At the r²SCAN level, a Ga atom (with a share of the trapped electrons; neighbours O at 1.88, 1.90 and 1.92 Å; nearest metal In at 2.59 Å; 2.57 Å from the defect) at an O vacancy holding one H (charge -1; as H on metal; the missing O was bonded to 2 Ga and 1 Zn; nearest metals Zn at 1.7 Å, Ga at 1.8 Å, Ga at 2.6 Å, Zn at 2.9 Å and In at 3.2 Å) in amorphous In-Ga-Zn-O (In:Ga:Zn = 2:1:2) (remark: such values missed their lab check; a learned potential made the glass; it may ionize in a larger cell; metals trap two of the electrons, and in HSE06 such forms are almost never as stable as charge +1; includes a lasting rearrangement of the glass) shows a quadrupole coupling C_Q of ⁷¹Ga of -19.5 MHz and a field-gradient asymmetry η of 0.48.

According to rev-vdW-DF2//r2SCAN+rVV10, the reaction Hacac → acac* + H* (by O-H scission; Hacac = acetylacetone (enol)) on bare (0001) face of cobalt (0.84 nm² periodic slab model) (remark: not checked against measurements) has a reaction energy (from the separated reactants to the adsorbed products) of -1.45 eV.

At the HISS level, a Li-on-Ga substitution in monoclinic Ga2O3 (Ga site with O coordination number 4 and average bond distance 1.84 Å, supercell moment 3 μB for charge +1, 2 μB for charge 0, metastable atomic arrangement for charge 0) (remark: the spin is unsure; such values missed their lab check) shows a vertical emission energy if radiative (electron capture at charge +1) of 2.20 eV and a vertical photoionization energy (electron release from charge 0) of 5.05 eV.

At the PBE0-D3(BJ)//ωB97X-D3(BJ) level, the gas-phase dissociative electron attachment e⁻ + TaMe4 → TaMe3⁻ + CH3 (remark: not checked against measurements; a structure keeps a stray imaginary mode; a ground state's spin is unsure) shows a thermochemical threshold energy at 0 K of 2.83 eV.

At the HSE06 on r2SCAN geometries level, an In atom (neighbours O at 1.98, 2.10, 2.10, 2.28 and 2.56 Å; nearest metal Ga at 3.08 Å; 2.72 Å from the defect) at an O vacancy holding one H (charge 0; as H on metal; the missing O was bonded to 3 In and 1 Ga; nearest metals In at 2.2 Å, Ga at 2.5 Å, In at 2.7 Å, In at 2.9 Å and Zn at 3.4 Å) in amorphous In-Ga-Zn-O (In:Ga:Zn = 5:1:6) (remark: a learned potential made the glass; it may ionize in a larger cell; this form is never the stable one in HSE06) shows a net s spin on the atom (in its PAW sphere) of 0.003 electrons, a net p spin on the atom (in its PAW sphere) of 0.001 electrons and a net d spin on the atom (in its PAW sphere) of 0.000 electrons.

At the r2SCAN+rVV10 level, MeSO3H adsorbed on Si(100)-(2×1), with one H on each dimer atom (coverage 0.85 per nm², intact) shows a deformation energy of the surface of 0.02 eV, a deformation energy of the adsorbate of 0.01 eV, an interaction energy of the deformed adsorbate and surface of -0.45 eV and a nonlocal dispersion term of the adsorption energy of -0.24 eV.

At the r²SCAN level, an In atom (bonded to 5 O and 1 H; to 5 O without the defect; 2.17 Å from the defect) at interstitial H (charge -1; as H on metal; nearest metals In at 1.8 Å, In at 2.2 Å, Ga at 2.9 Å, In at 3.0 Å and Zn at 3.7 Å) in amorphous In-Ga-Zn oxide (In:Ga:Zn = 3:1:1) (remark: such values missed their lab check, which had only other elements; a learned potential made the glass; usually not the lowest form at this charge; includes a lasting rearrangement of the glass; the sign means little, as η is near 1) shows a quadrupole coupling C_Q of ¹¹⁵In of 294 MHz and a field-gradient asymmetry η of 1.

At the scalar-relativistic r2SCAN level, an isolated neutral N–Ne atom pair (lowest state found, φ defined by V(r) = (Z_1Z_2e²/4πε_0r)φ(r)) (remark: not checked against measurements) shows a screening function (0.07 Å apart) of 0.637, a screening function (0.1 Å apart) of 0.542, a screening function (0.125 Å apart) of 0.476, a screening function (0.15 Å apart) of 0.419, a screening function (0.2 Å apart) of 0.334 and a screening function (0.25 Å apart) of 0.276.

According to r2SCAN with semicore states, an O atom (bonded to 2 In, 1 Ga and 1 Zn at 1.89 to 2.24 Å) in melt-quenched amorphous InGaZnO4 (quench rate 270 K/ps) (pristine, quenched model 8) (remark: such values missed their lab check; a learned potential made the glass) has a quadrupole coupling C_Q of ¹⁷O of -3.18 MHz.

According to r2SCAN+rVV10, SiH(NMe2)3 adsorbed on bare Ru(0001) (coverage 0.99 per nm², intact) (remark: at best metastable, as a reacted form is lower in r2SCAN+rVV10) has a deformation energy of the surface of 0.31 eV, a deformation energy of the adsorbate of 2.03 eV, an interaction energy of the deformed adsorbate and surface of -4.45 eV and a nonlocal dispersion term of the adsorption energy of -1.27 eV.

According to optB88-vdW//rev-vdW-DF2, the decomposition of SiClOH* to OH* + SiCl* on the Si-terminated (10-11) facet of hexagonal-phase MoSi2 (remark: not checked against measurements) has a reaction energy (each species adsorbed separately) of -0.23 eV.

At the PBE0-D3(BJ)//ωB97X-D3(BJ) level, the gas-phase ion-pair formation e⁻ + Si(allyl)(OMe)3 → Si(OMe)3⁺ + allyl⁻ + e⁻ (remark: not checked against measurements) shows a thermochemical threshold energy at 0 K of 9.02 eV.

At the PBE0-D3(BJ)/SMD//B3LYP-D4 level, the tin-oxo resist model compound Sn(CH3)(OH)2-OSn(OH)2CH3 undergoing Sn–O cleavage by HCl in aqueous medium (microsolvated by 3 additional H2O, c(preassociated etchant) = 1 mol/L, entering ligand first adds to the metal center) (remark: this method missed its lab check; the metal has fewer neighbors than in many solids, so may react far more easily than its film; the metal may hold too few waters; ωB97M-V's barriers on metals are below measured ones; forms with a further bridge, which can be much lower, were left out) shows a Gibbs energy barrier at 25 °C (largest rise from the reactants or any minimum reached first) of 23.2 kJ/mol and a log10 of the Eyring rate per bond in s⁻¹ (25 °C, 1 mol/L of preassociated etchant) of 8.7.

At the PBE0-D3(BJ)//ωB97X-D3(BJ) level, gaseous IrH(PF3) (name: hydrido(trifluorophosphine)iridium) (remark: not checked against measurements; includes a large, rough spin-orbit shift) shows an adiabatic electron affinity of 2.20 eV.

At the CCSD(T)//ωB97X-D3(BJ) level, gas-phase negative ion formation via e⁻ + WSF3 → WSF2⁻ + F (remark: not checked against measurements; some of this molecule's thresholds have a large triples correction) shows a thermochemical threshold energy at 0 K of 3.11 eV.

According to PBE0-D3(BJ)//ωB97X-D3(BJ), gas-phase negative ion formation via e⁻ + CHCl2I → CCl2I⁻ + H (remark: not checked against measurements) has a thermochemical threshold energy at 0 K of 1.70 eV.

At the r2SCAN ΔSCF on r2SCAN+rVV10 geometries level, a surface Al atom (bonded to 3 O and F, and to C of the adsorbate; 1.4 Å below the adsorbate-free surface's top heavy atom) beside reacted GaMe3 (split into C2H6Ga (on F) and CH3 (on Al)) on F-terminated amorphous Al2O3 (7.2 F nm⁻²) (adsorbed at an areal density of 0.90/nm²) (remark: its lab check passed, but had no case like this; one small patch, and a learned potential made the glass; the surface is metastable, as it has a lower form; its calibration, in a metal, may not carry over; other products may be lower) shows a core-level Al 2p3/2 binding energy (from the vacuum level of the adsorbate-free surface, calibrated to one measured line) of 81.00 eV.

According to LDA, HfO2:Ce (Pca2₁, Ce on 6.25% of cation sites) ((111) film, -1% biaxial strain, one Hf30Ce2O64 SQS) (remark: not checked against measurements) has a mean static permittivity (at fixed strain) of 21.9, a static permittivity normal to the film (at fixed strain) of 22.5, a mean optical permittivity of 5.34, a static permittivity along the long axis a (at fixed strain) of 19.5, a static permittivity along b (at fixed strain) of 23.9 and a static permittivity along the polar axis c (at fixed strain) of 22.2.

At the PBEsol ΔSCF on r2SCAN geometries level, vanadium (V, which isn't a vacancy) on In's site in bixbyite In2O3 [Ia-3] (charge +2, on the In site with 6 O at 2.13 to 2.23 Å, atom: In with 6 O at 2.10 to 2.33 Å, 3.8 Å from the defect) (remark: such values missed their lab check, which had only other elements) shows a core-level In 3d binding-energy shift (relative to the same site in the perfect crystal) of 0.73 eV and a core-level In 3d binding-energy shift (relative to the mean over In's sites in the perfect crystal) of 0.75 eV.

At the LC-ωPBE-D3(BJ)/SMD//B3LYP-D4 level, the aqueous oxidation of the Si-Si bond of Si(OH)2F-SiH3 (a cluster model of silicon) by H2O2 (3 further explicit waters, etchant at 1 mol/L, multistep oxidation) (remark: this method missed its lab check) shows a Gibbs energy barrier at 25 °C (largest rise from the reactants or any minimum reached first) of 102.1 kJ/mol and a log10 of the Eyring rate per bond in s⁻¹ (25 °C, 1 mol/L of etchant) of -5.1.

At the binary-encounter-Bethe (BEB) theory on Hartree-Fock orbitals with an ωB97M-V threshold level, gaseous IrF3Cl (name: chlorotrifluoroiridium) (remark: not checked against measurements; Hartree-Fock's electronic state may differ from DFT's) shows a peak total electron-impact ionization cross section of 9.34 Å² and an electron energy at the peak of the ionization cross section of 102 eV.

At the optB88-vdW//rev-vdW-DF2 level, the reaction Al(C2H5)2(acac)* → Al(C2H5)2* + acac* on Al-terminated θ-CuAl2(001) (acac: acetylacetonate) (remark: this method puts whole depositions too far uphill; the surface itself rearranges) shows a reaction energy (each species adsorbed separately) of 0.59 eV.

According to TASK on r2SCAN geometries, GaAs (space group F-43m) doped with Si to 1.4×10²¹ cm⁻³ (6.25% substitution of Ga) (without spin-orbit coupling, periodic arrangement of neutral dopant atoms, undoped bulk r2SCAN cell dimensions) (remark: not checked against measurements) has a Fermi level above the conduction band edge (undoped host with as many electrons in rigid bands) of 0.816 eV and a density of states at the Fermi level (undoped host with as many electrons in rigid bands) of 6.2e+21 per eV per cm³.

At the HSE06 level, a C-on-Al substitution in zinc-blende AlP (remark: a lower state may be missing; a charge may not be stable; a further charge may be stable; this method missed its lab check) shows a lowest stable charge of -1 e.

According to RPBE ΔSCF on r2SCAN+rVV10 geometries, a surface Ti atom (bonded to 5 N, and to F of the adsorbate; 0.1 Å above the adsorbate-free surface's top heavy atom; one of 3 alike) beside reacted NF3 (split into N (on N and Ti) and 3 × F (on Ti)) on pristine TiN(100) (adsorbed at an areal density of 0.86/nm²) (remark: its lab check passed, but had no case like this; other products may be lower) has a core-level Ti 2p3/2 binding-energy shift (relative to the substrate's own line) of 0.86 eV.

At the ωB97X-D3(BJ) level, the pre-reactive complex in the gas-phase reaction of NbF5 with (CH3)2NNH2 forming Nb(CH3N(CH3)NH)F4 and HF (singlet spin state) shows a Nb-F distance (bond that the reaction breaks) of 1.89 Å, a Nb-F Mayer bond order (bond that the reaction breaks) of 0.88, a H-N distance (bond that the reaction breaks) of 1.02 Å, a H-N Mayer bond order (bond that the reaction breaks) of 0.97, a Nb-N distance (bond that the reaction forms) of 2.36 Å and a Nb-N Mayer bond order (bond that the reaction forms) of 0.43.

At the LDA level, polar orthorhombic (Pca21) Hf0.5Zr0.5O2 with Ge on 3.12% of the cation sites (stress-free, one quasi-random Zr16Hf15GeO64 cell, uniform polarization reversal with the polar and spacer layers swapping roles) (remark: not checked against measurements; the band's highest image may be no saddle; another path to the same state is lower) shows a switching barrier of 122.7 meV per formula unit.

According to ωB97M-V/SMD//B3LYP-D4, the aqueous oxidation of the Si-Si bond of SiH(GeH3)(SiH3)-SiH3 (a cluster model of SiGe) by peracetic acid (single-step oxidation in 1 M etchant, 3 extra water molecules treated explicitly) (remark: this method missed its lab check) has an electronic energy of the reactant complex relative to the separated reactants of -32.0 kJ/mol, an electronic energy of the transition state relative to the separated reactants (2 Si-O bonds form, Si-Si breaks, O-O breaks and 4 H transfers) of 57.8 kJ/mol and an electronic energy of the product complex relative to the separated reactants of -520.1 kJ/mol.

According to RPBE, interstitial O at the coincidence interface of Si-terminated CoSi2(111) with bcc Ta(110) (one solute atom per 1.22 nm², matched at 5:8 surface cells, rotated by 24.7°, Ta strained by 0.5% and -1.5%) (remark: the same calculation in r2SCAN missed its lab check; an idealized interface, with no sites tried inside the Ta; the conductor would break within itself first) has a Rice-Wang change in the work of separation per solute atom (negative if embrittling) (solute on the Ta fracture surface) of -1.60 eV.

At the ωB97M-V//ωB97X-D3(BJ) level, gaseous Co(NO)(PH3) (name: nitrosyl(phosphine)cobalt) (remark: not checked against measurements; spin-contaminated; a ground state's spin is unsure) shows an adiabatic ionization energy of 6.35 eV.

At the DD-PBE0 level, F on O's site in amorphous In-Ga oxide (In:Ga = 1:1) (mean over sites, Fermi level at the conduction band minimum, against ½F2 and ½O2) (remark: a learned potential made the glass; not checked against measurements; some sites trap no further electrons) shows a formation energy (charge +1) of -0.30 eV.

At the r2SCAN+rVV10 level, a free-standing (110) slab of monoclinic (P21/c) HfO2 with 8 cation layers (surface peroxide formed by adding 1 O to each face of the 38 Å² cell) (remark: not checked against measurements) shows a mean cation Bader charge in cation layer 1 (counted from the surface, mean of both faces) of 2.60 e, a mean cation Bader charge in cation layer 2 (counted from the surface, mean of both faces) of 2.65 e, a mean cation Bader charge in cation layer 3 (counted from the surface, mean of both faces) of 2.65 e and a mean cation Bader charge in cation layer 4 (counted from the surface, mean of both faces) of 2.65 e.